Calculated properties

monoclinic TlPO$_3$ (P2$_1$/c), neutral O-site vacancy (site 3 of 3), pure-element reservoirs, 40-atom supercell
functional: PBEsol
E$_f$: 3.7 eV

rhombohedral SrCaPI (R3m), Y dopant on a Ca site, substitution level 1/7
functional: DD-RSH-CAM
theoretical ε(lowest unoccupied) − ε(highest occupied): 0.000 eV

monoclinic La$_4$PtSeS$_2$ (P2/m), I dopant on a Se site, substitution level 1/4
functional: optB88-vdW
electronic density of states near the Fermi level (within about 0.4 eV): 0.605 states/eV per atom

tetragonal CaAg$_5$F$_8$ (calcium silver fluoride) (I$\bar{4}$)
functional: r²SCAN
electronic density of states near the Fermi level (within about 0.4 eV): 0.452 states/eV per atom